Calculated properties

InHf$_{2}$C MAX phase | SevenNet-0 (machine-learned potential) | formation energy: -0.7 eV/atom
SnPb$_{2}$MgSeS$_{3}$ in Pm, no. 6 | HSE06 | formation energy: -0.7 eV/atom
Mo$_{2}$N in R-3m, no. 166 | SOGGA | formation energy: -0.4 eV/atom; vs experiment: Mo2N (phase not stated): formation enthalpy -19.5 kcal/mol (298 K)
Th$_{4}$N$_{4}$BrF$_{3}$ in I4mm, no. 107 | PBEsol | formation energy: -2.5 eV/atom
Pt$_{3}$W in Pmmm, no. 47 | HSE06 | formation energy: -0.3 eV/atom
ordered Mg$_{1.5}$Hg$_{0.5}$IrCu$_{3}$ in R3m, no. 160 | PBEsol | formation energy: -0.1 eV/atom
MgY3O in Pm-3m | HSE06 | formation energy: -1.3 eV/atom
GePb2SiC3Sn in P1 | r²SCAN | formation energy: 0.8 eV/atom
TlPbNaBr$_{6}$ in P312, no. 149 | SevenNet-l3i5+D3(BJ) (machine-learned potential) | formation energy: -1.1 eV/atom
ZnSnBi2 in I-42d | r²SCAN+SOC | formation energy: 0.1 eV/atom
FeRbF$_{6}$ in R-3m, no. 166 | HSE06 | formation energy: -2.2 eV/atom
GaNi$_{4}$Zr in F-43m, no. 216 | SOGGA | formation energy: -0.5 eV/atom
Rh$_{3}$Ni$_{3}$Sc$_{2}$B$_{4}$ in Cmmm, no. 65 | r²SCAN | formation energy: -0.6 eV/atom
Ga$_{2}$Fe in Fm-3m, no. 225 | HSE06 (remark: not the ground state; doubtful) | formation energy: 0.6 eV/atom
HfZrRe4 in F-43m | optB88-vdW | formation energy: -0.3 eV/atom
AgFrS in Cmcm, no. 63 | PET-MAD-S 1.6+D3(BJ) (machine-learned potential) | formation energy: -0.7 eV/atom
RuZr$_{2}$Si$_{2}$ in P4/mbm, no. 127 | PBEsol | formation energy: -1.0 eV/atom
AlNb$_{2}$W in P4/mmm, no. 123 | r²SCAN+SOC | formation energy: -0.1 eV/atom
TiCu$_{3}$ in Fm-3m, no. 225 | OFR2 | formation energy: -0.1 eV/atom
CdInIr$_{2}$ in P4/mmm, no. 123 | HSE06 | formation energy: 0.0 eV/atom
ZnLaPO in R-3m, no. 166 | r²SCAN+D3(BJ) | formation energy: -2.1 eV/atom
Zr$_{2}$NbS$_{3}$Te$_{3}$ in Cm, no. 8 | r²SCAN+D3(BJ) | formation energy: -1.2 eV/atom
ScCl$_{3}$ in R-3, no. 148 | r²SCAN+D3(BJ) | formation energy: -2.5 eV/atom; vs experiment: formation enthalpy -925 kJ/mol, or -2.4 eV/atom (298 K)
ZrNbVW in F-43m | MACE-MPA-0 (machine-learned potential) | formation energy: 0.1 eV/atom
Cu$_{2}$Ta$_{3}$ in I4/mmm, no. 139 | HSE06 | formation energy: 0.0 eV/atom
Ti$_{3}$Ge in Pm-3m, no. 221 | HSE06 | formation energy: -0.4 eV/atom
Ta$_{2}$CdO$_{6}$ in C2/m, no. 12 | MACE-MPA-0 (machine-learned potential) | formation energy: -2.7 eV/atom
BaHfIrAl in F-43m | OFR2 | formation energy: 0.1 eV/atom
ScAuCu in Cmcm | PBEsol | formation energy: -0.5 eV/atom
LaSeO3F in P-1 | PBEsol | formation energy: -2.4 eV/atom
HfMo2SiC4 in P3m1 | PBEsol | formation energy: 0.1 eV/atom
SrAu2Te2 in I4/mmm | revTPSS (remark: doubtful: it includes the strain energy of another functional's geometry) | formation energy: -0.5 eV/atom